DFT results

At the DFT (r2SCAN) level, Nb on Y's site in rhombohedral YOF (R-3m) (remark: this charge state isn't settled) shows a closest niobium–oxygen distance, charge state -2 of 2.05 angstrom, a Δr(Nb) from the lattice site, q = -2 of 0.87 angstrom, a closest niobium–oxygen distance, charge state -3 of 2.03 angstrom and a Δr(Nb) from the lattice site, q = -3 of 0.67 angstrom.

At the DFT (r2SCAN) level, substitutional Nb on the Ge site in rutile germanium oxide (P4₂/mnm) shows a closest niobium–oxygen distance, charge state +1 of 1.96 angstrom and a Δr(Nb) from the lattice site, q = +1 of 0.01 angstrom.

At the DD-RSH-CAM level, Nb on Ta's site in ferroelectric LiTaO3 (R3c) shows a closest niobium–oxygen distance, charge state -1 of 1.90 angstrom, a Δr(Nb) from the lattice site, q = -1 of 0.06 angstrom, a closest niobium–oxygen distance, charge state -2 of 2.04 angstrom and a Δr(Nb) from the lattice site, q = -2 of 0.08 angstrom.

At the hybrid DFT (HSE06) level, substitutional Nb on the La site in rhombohedral lanthanum aluminum oxide shows a closest niobium–oxygen distance, charge state -1 of 2.14 angstrom, a Δr(Nb) from the lattice site, q = -1 of 0.85 angstrom, a closest niobium–oxygen distance, charge state -2 of 2.15 angstrom and a Δr(Nb) from the lattice site, q = -2 of 0.78 angstrom.